Mn1 Rh1 Si1 in Pnma by r²SCAN -> E_f -0.72 eV/atom
stannite Ag2CdGeSe4, (001) surface by r2SCAN+rVV10 -> valence band maximum below the vacuum level 5.26 eV
In2 Se5 Zn2 in R3m by r2SCAN+rVV10 -> mass per unit volume 5.55 g/cm3, decomposition energy ΔEd (compound minus competing phases) 72 meV atom⁻¹, cohesive energy 3.15 eV/atom
C6 F26 Ir1 O6 Os1 Sb4 in P1 by r2SCAN+rVV10 -> V/N 15.0 Å3/atom